Computed values

Task: estimate the PBEsol result for a (010)-oriented Pb$_{3}$SeTe$_{2}$ surface (space group Pmmn, no. 59) (film 9.5 angstroms in thickness).
Answer: γ$_{surf}$ 0.25 J m⁻²

Task: estimate the MACE-MPA-0 (machine-learned potential) result for a (100)-oriented AlB$_{5}$N$_{6}$ surface (space group C2, no. 5) (film 11.9 angstroms in thickness).
Answer: γ$_{surf}$ 2.06 J m⁻²

Task: estimate the mBEEF result for A15 W$_{3}$Si.
Answer: density of states within about 0.4 eV of the Fermi energy 0.430 states/eV per atom

Q: What does r²SCAN give for the neutral B$_\text{i}$ defect in SrZn$_{2}$In (space group R3m, no. 160) (32-atom supercell, elemental reference states)?
A: The formation enthalpy is 1.80 eV.

Task: estimate the HISS result for a (101)-oriented MgZrN$_{2}$ surface (space group I4$_{1}$/amd, no. 141) (film 12.0 angstroms in thickness).
Answer: ionization potential (IP) 5.22 eV

Q: What does LDA give for a (110)-oriented LaSc$_{2}$Al$_{3}$ surface (space group P4/mmm, no. 123) (film 7.3 angstroms in thickness)?
A: The E$_{vac}$ − E$_{F}$ is 3.78 eV.

Q: What does optB88-vdW give for the Nb$_\text{W}$ defect in W$_{2}$B (space group I4/mcm, no. 140) (site fraction 1/16) (remark: doubtful: it includes the strain energy of another functional's geometry)?
A: The substitution energy E$_{sub}$ is -0.47 eV.

Q: What does PBEsol give for a slab model of the (101) surface of Ti$_{2}$Pd (around 12 angstroms thick, outermost titanium swapped out for bismuth)?
A: The E$_{vac}$ − E$_{F}$ is 4.36 eV.

Task: estimate the r²SCAN result for CdHgZn2Se4 (space group Cm).
Answer: calculated bandgap energy 0.61 eV

Q: What does HSE06 give for CuAgZnSnS$_{4}$ (space group P2$_{1}$, no. 4)?
A: The calculated bandgap energy is 0.89 eV.
When CuAgZnSnS4 (phase not stated) is measured, the band gap is 1.4 eV.

Q: What does HSE06 give for Nb substituting for Ta (14-fold site) in Zr2Ta3Ge4 (space group P21/c) (1 in 12)?
A: The substitution energy E$_{sub}$ is -0.26 eV.

Task: estimate the PET-OMat-S (machine-learned potential) result for Ti$_{3}$Pt$_{2}$NiSi$_{3}$ (space group P3m1, no. 156).
Answer: elastic stiffness coefficient c$_{44}$ 72.04 GPa, Poisson's ratio (Voigt–Reuss–Hill average) 0.292, aggregate compressional wave velocity V$_{P}$ 5.811 km s⁻¹, aggregate shear-wave velocity V$_{S}$ 3.148 km s⁻¹ and Debye characteristic temperature from elastic data 412.9 K